First-principles data

K2SrZn2S4 (space group C2/m), (010) surface, 6.0 Å film by GGA-PBEsol -> surface energy σ 0.57 J/m^2
HfAuAg (space group P4/mmm), (1 1 0) face, 7.5 Å thick film by SOGGA (remark: doubtful: it includes the strain energy of another functional's geometry) -> surface energy σ 1.54 J/m^2
Ru₂RhAl₃ (space group P4/mmm), (1 1 0) face, 8.4 Å thick film by HSE06 (remark: doubtful: it includes the strain energy of another functional's geometry) -> surface energy σ 2.46 J/m^2
PtAl₄Ge (space group P4/mmm), (1 0 1) face, 10.3 Å thick film by HSE06 (remark: doubtful: it includes the strain energy of another functional's geometry) -> surface energy σ 0.95 J/m^2
BaSiO₃ (space group P2₁2₁2₁), (0 0 1) face, 18.7 Å thick film by HSE06 -> surface energy σ 0.43 J/m^2
AuPd₂InSn₂ (space group P-3m1), (10-10) face, 11.9 Å thick film by HSE06 (remark: doubtful: it includes the strain energy of another functional's geometry) -> surface energy σ 0.62 J/m^2
Cd₃SSe₂ (space group Cc), (0 1 0) face, 6.4 Å thick film by r²SCAN -> surface energy σ 0.43 J/m^2
Ca3PdZn8 (space group C2/m), (100) surface, 13.1 Å film by optB88-vdW (remark: doubtful: it includes the strain energy of another functional's geometry) -> surface energy σ 1.24 J/m^2
RhCu₅Al₆ (space group Cmmm), (0 1 0) face, 12.6 Å thick film by r²SCAN -> surface energy σ 1.22 J/m^2
CaLaPdAu (space group F-43m), (1 1 0) face, 12.7 Å thick film by HSEsol+SOC (remark: doubtful: it includes the strain energy of another functional's geometry) -> surface energy σ 0.84 J/m^2
Sr₂Cu₃Al₆ (space group P-62m), (10-10) face, 20.1 Å thick film by r²SCAN -> surface energy σ 0.91 J/m^2
MgPd₅Al₄ (space group P4/mmm), (1 1 0) face, 4.3 Å thick film by PET-MAD-S 1.6 (machine-learned potential) -> surface energy σ 1.40 J/m^2
hcp Hf (space group P6₃/mmc), (0001) face, 7.5 Å thick film by r²SCAN -> surface energy σ 2.03 J/m^2
TaRhCoZn (space group I-4m2), (1 0 0) face, 8.0 Å thick film by LDA (remark: doubtful: it includes the strain energy of another functional's geometry) -> surface energy σ 3.08 J/m^2
Au₃Cu (space group R-3m), (10-10) face, 8.2 Å thick film by PET-MAD-S 1.6 (machine-learned potential) -> surface energy σ 1.04 J/m^2
Pt3Si (space group Pnma), (100) surface, 11.0 Å film by r²SCAN+rVV10 (remark: doubtful: it includes the strain energy of another functional's geometry) -> surface energy σ 2.13 J/m^2